First-principles data

Th₂FrAs₃ in P6̄m2 by r²SCAN+rVV10 => theoretical least direct gap 1.05 eV
TiMg₂O₄ in Imma by DFT-HSE06 => volume 10.7 Å³/atom
Pd3Cu21Ag2Au10 in Pmmm by DFT-r2SCAN => theoretical band gap 0.00 eV
CaCsAs(001) surface in P4/nmm by DFT-r2SCAN => ionization energy 2.06 eV
YKTe₂ in R3̄m by DFT-HSE06 => theoretical band gap 1.97 eV
AlIr2O6 in C2/m, (110) surface by DFT-r2SCAN => surface energy 2.07 J/m2
Ni5Zn3GaAs in Cm, (31-2) surface by DFT-r2SCAN => adsorption energy of whole H2 in r2SCAN -0.17 eV
AlSbO₄ in Pna2₁ by G0W0@r²SCAN => theoretical excess of the least direct gap over the band gap by G0W0, before the exciton 0.00 eV
Al₄ThC₄ in P2/m by DFT-r2SCAN => energy of the cheapest swap of two unlike atoms 0.71 eV
Sr₂K₂Te₃ in R3̄m by vdW-DF-cx => net magnetic moment 0.00 μB/atom
SbTeSe in C2/m by r²SCAN+rVV10 => mean surface energy of the equilibrium shape 0.30 J/m², share of the equilibrium shape on its main form of face 25 %, flatness of the equilibrium shape 1.19, elongation of the equilibrium shape 1.08, sphericity of the equilibrium shape 0.91, formation energy of a 5 nm particle -0.100 eV per atom
BN in P6₃/mmc by r²SCAN+rVV10 => density 2.17 g/cm³, energy above competing phases 14 meV/atom, cohesive energy 6.94 eV/atom; vs observed: density 2.3 g/cm³ (hexagonal), cohesive energy 6.6 eV per atom (hexagonal)